## methylated amorphous SiO$_{2}$ with 2.8 × 10¹⁴ Si-CH$_{3}$/cm² and 1.4 × 10¹⁴ OH/cm² (SiOCH model), reaction C-H* + RuO4 → C-(RuO4·H)* at a full inhibitor layer of (dimethylamino)trimethylsilane (bound by SiMe3(NMe2) + H* → SiC3H9* + C2H7N; 0.7 per nm²), 1.45 nm² cell, gas at 10 Pa
transition-state theory on optB88-vdW//r2SCAN+rVV10 results
remark: not checked against measurements; one patch of a glass that a learned potential made; the product can fall back, so it assumes a further step that takes 1 s; the slab may have a lower form; with estimated vibrations
log10 of the net rate per site in s⁻¹, ignoring competing reactions (150 °C): -7.5
log10 of the net rate per site in s⁻¹, ignoring competing reactions (250 °C): -6.8
log10 of the net rate per site in s⁻¹, ignoring competing reactions (350 °C): -7.7

## bare Ru(0001) surface, reaction Ti(NMe2)4 → Ti(NMe2)3* + NMe2* (Ti(NMe2)4 = tetrakis(dimethylamido)titanium) at a full inhibitor layer of bis(dimethylamino)dimethylsilane (bound by SiMe2(NMe2)2 → SiC6H17N2* + ½ H2; 1.9 per nm²), less one molecule per cell,, 1.57 nm² cell, gas at 10 Pa
transition-state theory on optB88-vdW//r2SCAN+rVV10 results
remark: not checked against measurements; from a constrained structure, not a true saddle; the inhibitors move aside, over an unknown barrier; the product can fall back, so it assumes a further step that takes 1 s; the top may be a constrained point on the way into the layer; with estimated vibrations
log10 of the net rate per site in s⁻¹, ignoring competing reactions (150 °C): -4.0
log10 of the net rate per site in s⁻¹, ignoring competing reactions (250 °C): -5.4
log10 of the net rate per site in s⁻¹, ignoring competing reactions (350 °C): -7.8

## amorphous Si$_{3}$N$_{4}$ surface with 4.3 NH$_{2}$ nm⁻² and 4.3 NH nm⁻², reaction Ru(dmbd)(CO)3 → RuC9H10O3(NH2)* (in which the surface's Si-N bond parts, with what it took from the surface in brackets; Ru(dmbd)(CO)3 = tricarbonyl(2,3-dimethylbutadiene)ruthenium) at a full inhibitor layer of butanal (bound by butanal → C4H8O*; 0.9 per nm²), 1.16 nm² cell, gas at 10 Pa
transition-state theory on r2SCAN+rVV10 results
remark: not checked against measurements; its edge-sharing tetrahedra may be unusually reactive; one patch of a glass that a learned potential made; the product can fall back, so it assumes a further step that takes 1 s; the slab has a lower form; with estimated vibrations
log10 of the net rate per site in s⁻¹, ignoring competing reactions (150 °C): -17.6
log10 of the net rate per site in s⁻¹, ignoring competing reactions (250 °C): -17.4
log10 of the net rate per site in s⁻¹, ignoring competing reactions (350 °C): -17.2